Compound & Space group & System & Theory & Electron affinity [eV] \\
\hline
HgP$_{2}$ & R3m & (0001) facet, top layer Hg, then P, from the bulk band edges & hybrid DFT (HSE06) & 4.35 \\
Sc$_{7}$BCl$_{12}$ & R3 & (21$\bar{3}$1) facet, top layer Cl, then ScCl, from the bulk band edges & DFT (r2SCAN) & 2.83 \\
AgHfO(PO$_{4}$) & C2/c & (11$\bar{1}$) facet, top layer O, then Hf, from the bulk band edges & hybrid DFT (HSE06) & 2.98 \\
MgAlO(PO$_{4}$) & P2$_{1}$/c & (100) facet, top layer Mg, then O, from the bulk band edges & hybrid DFT (HSE06) & 1.39 \\
Ba$_{2}$UO$_{2}$(PO$_{4}$)$_{2}$ & P$\bar{1}$ & (111) facet, top layer 2 O, then 4 O, from the bulk band edges & DFT (r2SCAN) & 4.64 \\
Ba2TeSe & R-3m & (10-11) surface, ending in half a plane of Se over Ba, from the bulk band edges & r²SCAN+rVV10 & 2.97 \\
CsP7 & Pbcm & (100) surface, ending in P over 2 P, from the bulk band edges & r²SCAN+rVV10 & 3.35 \\
Cs3AlP2 & P21/c & (10-1) surface, ending in Cs over Cs and 2 Cs, from the bulk band edges & r²SCAN+rVV10 & 0.45 \\
RbMg(CO$_{3}$)F & P$\bar{6}$2m & (0001) facet, top layer RbF, then MgCO$_{3}$, from the bulk band edges & DFT (r2SCAN) & -0.82 \\
Na$_{2}$Mn(NH$_{2}$)$_{4}$ & P2$_{1}$/c & (010) facet, top layer half a layer of H, then H, H, N, H, N, Na, H, Mn, N, NaH, H, N, H, H, N, H, NaH, N, Mn, H, Na, N, H, N, H, H, 2 H and H, from the bulk band edges & DFT (r2SCAN) & 1.67 \\
Cu$_{2}$InAlSe$_{3}$S & P1 & (010) facet, top layer Cu, then Se, from the bulk band edges & hybrid DFT (HSE06) & 4.23 \\
NaBeAs & P6$_{3}$/mmc & (0001) facet, top layer half a layer of Na, then BeAs, from the bulk band edges & DFT (r2SCAN) & 0.19 \\
GaCrSnO$_{6}$ & P4$_{2}$nm & (110) facet, top layer O, then 2 O, from the bulk band edges & DFT (r2SCAN) & 6.53 \\
bismuth oxyselenide & I4/mmm & (101) facet, top layer Bi, then O, from the bulk band edges & DFT (r2SCAN) & 3.49 \\
InGeS$_{3}$ & P$\bar{3}$1m & (10$\bar{1}$3) facet, top layer S, then S, Ge (out of GeS), S (out of GeS), In, S and S, from the bulk band edges & hybrid DFT (HSE06) & 4.70 \\
NaLi$_{3}$BaB$_{6}$O$_{12}$ & R$\bar{3}$ & (10$\bar{1}$1) facet, top layer O, then Li, B, O, O and 2 O, from the bulk band edges & DFT (r2SCAN) & 1.00 \\
SrLaO$_{2}$(O$_{2}$) & Cm & (110) facet, top layer La, then O, from the bulk band edges & DFT (r2SCAN) & 2.35 \\
marcasite LiO2 & Pnnm & (001) surface, ending in LiO2 over LiO2, from the bulk band edges & hybrid DFT (HSE06) & 3.71 \\
BaSrSnSe$_{4}$ & Ama2 & (010) facet, top layer half a layer of Ba, then Se, from the bulk band edges & r²SCAN+rVV10 & 2.18 \\
GeSbTe3 & R-3 & (0001) surface, ending in 3 Te over Ge, from the bulk band edges & r²SCAN+rVV10 & 4.37 \\
Mg2TaN3 & Cmc21 & (010) surface, ending in Mg2TaN3 over Mg2TaN3, from the bulk band edges & hybrid DFT (HSE06) & 0.83 \\
half-Heusler TiIrSb & F$\bar{4}$3m & (110) facet, top layer TiIrSb, then TiIrSb, from the bulk band edges & DFT (r2SCAN) & 3.48 \\
hocartite (Ag$_{2}$FeSnS$_{4}$) & - & (001) facet, top layer half a layer of Ag, then 2 S, pattern: 1 of 2 that end so, from the bulk band edges & hybrid DFT (HSE06) & 4.00 \\
C7H7NO5U & P-1 & (01-2) surface, ending in H (out of O2H3) over O2H2 (out of O2H3) and C, from the bulk band edges & hybrid DFT (HSE06) & 3.42 \\